Calculations on Cd2 Ge1 N4 Si1 (space group I-42m) (in the unit cell of Zn₂GeSiN₄) with PBEsol yield a mean electron effective mass of 0.24 m_e.